DFT results

We ran DFT (PBEsol) on ScTi3N4 (Pm-3m) (remark: doubtful: it includes the strain energy of another functional's geometry) and found that its enthalpy of mixing ΔH<sub>mix</sub> from the Fm-3m end members ScN and TiN is 27.94 meV/atom.
When Sc3TiN4 (Pm-3m) is calculated with rSCAN (remark: doubtful: it includes the strain energy of another functional's geometry), the enthalpy of mixing ΔH<sub>mix</sub> from the Fm-3m end members ScN and TiN is 21.17 meV/atom.